Simulation summary

Task: estimate the B2GP-PLYP-D3(BJ)//ωB97X-D3(BJ) result for the gas-phase dissociative electron attachment e⁻ + SnCl3(NEt2) → SnCl3 + NEt2⁻ (remark: not checked against measurements).
Answer: 0 K thermochemical limit for the reaction 1.93 eV

Task: estimate the B2GP-PLYP-D3(BJ)//ωB97X-D3(BJ) result for the gas-phase dissociative ionization e⁻ + Si(NMe2)2(OH) → Si(NMe2)(OH)⁺ + NMe2 + 2 e⁻ (remark: not checked against measurements).
Answer: 0 K thermochemical limit for the reaction 10.03 eV

Q: What does r2SCAN-D4//ωB97X-D3(BJ) give for the gas-phase dissociative ionization e⁻ + Mg(allyl)2 → Mg(allyl)⁺ + allyl + 2 e⁻ (remark: not checked against measurements)?
A: The 0 K thermochemical limit for the reaction is 8.78 eV.

Task: estimate the PBE0-D3(BJ)//ωB97X-D3(BJ) result for the gas-phase dissociative ionization e⁻ + AcOMe → CH3CO + OCH3⁺ (rearranged) + 2 e⁻ (parent molecule: methyl acetate).
Answer: 0 K thermochemical limit for the reaction 11.47 eV

Task: estimate the PBE0-D3(BJ)//ωB97X-D3(BJ) result for the electron-impact fragmentation of Al(SiH3)Cl gas into the positive ion AlCl⁺ and the negative ion SiH3⁻ (remark: not checked against measurements).
Answer: 0 K thermochemical limit for the reaction 8.98 eV

Q: What does B2GP-PLYP-D3(BJ)//ωB97X-D3(BJ) give for the gas-phase ion-pair formation e⁻ + SiFClI2 → SiFClI⁺ + I⁻ + e⁻ (remark: not checked against measurements)?
A: The 0 K thermochemical limit for the reaction is 7.94 eV.

Task: estimate the B2GP-PLYP-D3(BJ)//ωB97X-D3(BJ) result for the gas-phase dissociative ionization e⁻ + RuF(OH) → RuF⁺ + OH + 2 e⁻ (remark: not checked against measurements).
Answer: 0 K thermochemical limit for the reaction 12.32 eV

Task: estimate the r2SCAN-D4//ωB97X-D3(BJ) result for the gas-phase dissociative electron attachment e⁻ + CH2=C=O → CO + CH2⁻ (parent molecule: ketene) (remark: not checked against measurements).
Answer: 0 K thermochemical limit for the reaction 2.97 eV

Q: What does PBE0-D3(BJ)//ωB97X-D3(BJ) give for the gas-phase dissociative ionization e⁻ + SnCl3I → SnCl3 + I⁺ + 2 e⁻ (remark: not checked against measurements)?
A: The 0 K thermochemical limit for the reaction is 12.77 eV.

Task: estimate the ωB97M-V//ωB97X-D3(BJ) result for the gas-phase dissociative electron attachment e⁻ + HfCl2(OiPr) → HfCl(OiPr) + Cl⁻ (remark: not checked against measurements; the spin-orbit correction may lower a closed shell slightly too much).
Answer: 0 K thermochemical limit for the reaction 1.44 eV

Task: estimate the CCSD(T)//ωB97X-D3(BJ) result for the gas-phase dissociative ionization e⁻ + BCl2(OMe) → BCl(OMe)⁺ + Cl + 2 e⁻ (remark: not checked against measurements).
Answer: 0 K thermochemical limit for the reaction 11.71 eV

Task: estimate the r2SCAN-D4//ωB97X-D3(BJ) result for the gas-phase dissociative ionization e⁻ + CH2NHMe → CH3NHCH + H⁺ + 2 e⁻ (parent molecule: methylaminomethyl radical) (remark: not checked against measurements).
Answer: 0 K thermochemical limit for the reaction 16.81 eV

Q: What does PBE0-D3(BJ)//ωB97X-D3(BJ) give for the gas-phase ion-pair formation e⁻ + CNMe → CN⁻ + CH3⁺ + e⁻ (parent molecule: methyl isocyanide) (remark: not checked against measurements)?
A: The 0 K thermochemical limit for the reaction is 10.47 eV.

Q: What does PBE0-D3(BJ)//ωB97X-D3(BJ) give for the formation of the SiBr2I⁺/H⁻ ion pair in electron collisions with free SiHBr2I molecules (remark: not checked against measurements)?
A: The 0 K thermochemical limit for the reaction is 10.40 eV.

Task: estimate the B2GP-PLYP-D3(BJ)//ωB97X-D3(BJ) result for the reaction CH2(SiH3)2(g) + e⁻ → CH2SiH3(g) + SiH3⁺(g) + 2e⁻ (parent molecule: 1,3-disilapropane) (remark: not checked against measurements).
Answer: 0 K thermochemical limit for the reaction 11.69 eV

Q: What does PBE0-D3(BJ)//ωB97X-D3(BJ) give for the gas-phase dissociative ionization e⁻ + CF2=CFCH=CH2 → CH2CHCCF2⁺ + F + 2 e⁻ (parent molecule: 1,1,2-trifluoro-1,3-butadiene)?
A: The 0 K thermochemical limit for the reaction is 13.36 eV.